Calculated properties

B1 MgO, missing Mg atom (V_Mg), charge +1, spin 3/2, about C2v symmetry, nucleus: Mg with 6 O at 2.01 to 2.23 Å, 2.23 Å from the atom with the most spin, mean of 3 alike by PBEsol on HSE06 geometries (remark: HSE06, which gave the structure, may spread the hole too far; the isotropic part lacks core polarization) → isotropic ²⁵Mg hyperfine coupling a 0.94 MHz, axial ²⁵Mg hyperfine coupling b (A∥ = a + 2b) -0.17 MHz
α-quartz SiO₂, Mg replacing Si adjacent to P replacing Si (Mg_Si–P_Si), charge 0, spin 1/2, about C1 symmetry, nucleus: Mg with 4 O at 1.83 to 1.99 Å, part of the defect, 1.99 Å from the atom with the most spin by PBEsol on HSE06 geometries (remark: HSE06, which gave the structure, may spread the hole too far; the isotropic part lacks core polarization) → isotropic ²⁵Mg hyperfine coupling a 3.41 MHz, axial ²⁵Mg hyperfine coupling b (A∥ = a + 2b) -0.11 MHz